First-principles data

tetragonal Ce2Fe2O5S2 [I4/mmm] by r2SCAN with spin–orbit coupling → Fe orbital magnetic moment (spin quantization axis along c) 0.013 μB, Fe orbital moment for magnetization along [1 −1 0] 0.017 μB
Bi2OS2(001) (P4/nmm)/Cu2ZnGeTe4(001) (I-4) junction by r2SCAN+rVV10 → interface dipole barrier -0.26 eV
Ba2NH [R-3m], interstitial N by r2SCAN with HSE06 band edges (remark: further charges may be stable) → E_ZPL (hole capture, initial charge -1) 1.01 eV, Franck–Condon shift for hole capture at charge -1 0.53 eV, avg. phonon energy (h⁺ capture at q = -1) 64 meV, S (Huang–Rhys, lower bound) for h⁺ capture at q = -1 8.2, classical hole capture barrier (q = -1) 0.11 eV, free-to-bound emission peak (radiative hole capture, initial q = -1) 0.48 eV
monoclinic C2N2NiS2 [C2/m], T = 300 K by r2SCAN+rVV10 → median relaxation time of heat-carrying phonons along the highest-κ direction 8.4 ps